First-principles data

- MgScMoO4 (space group Imma): r2SCAN+U atomic volume 12 Å3/atom
- Cu5ZnSi (space group Cmcm): DFT-r2SCAN ΔE_f 0.0 eV per atom
- Co8Cu (space group I4/mmm): DFT-r2SCAN interband contribution to ε_2 at 0.5 eV 55, interband contribution to ε_2 at 0.75 eV 41, interband contribution to ε_2 at 1 eV 30, interband contribution to ε_2 at 1.25 eV 28, interband contribution to ε_2 at 1.5 eV 24, interband contribution to ε_2 at 2 eV 18
- C16H16N2 (space group P2_1/c): r2SCAN+rVV10 nearest-neighbour bond length d(C–H) 1.08 Å, nearest-neighbour bond length d(C–N) 1.29 Å, shortest C–C bond length 1.38 Å
- Ba3SrPo4 (space group Cmmm): r2SCAN+rVV10 electron effective mass along b 0.37 m0, electron effective mass along the a axis 0.38 m0, effective electron mass in the c direction 0.38 m0
- Ca2YZn4Si4 (space group Immm): DFT-r2SCAN computed E_g 0.0 eV
- CoSeS (space group P2_13): DFT-HSE06 computed E_g 0.0 eV
- Ni5As (space group Cmmm): DFT-r2SCAN DOS(E_F) 1.05 per eV per atom
- Cu5Au6Al (space group P2/m): DFT-r2SCAN nearest-neighbour bond length d(Au–Al) 2.66 Å, nearest-neighbour bond length d(Cu–Au) 2.66 Å
- PuZrAs2 (space group R-3m): DFT-r2SCAN DOS(E_F) 0.18 per eV per atom
- SrAg6Al2 (space group P4/mmm): DFT-r2SCAN Sr-4d N(E_F) per eV per Sr atom 0.51, Ag-4d N(E_F) per eV per Ag atom 0.047, Al-3p N(E_F) per eV per Al atom 0.66
- Ca3Ag4In4 (space group Immm): DFT-r2SCAN ΔE_f -0.4 eV per atom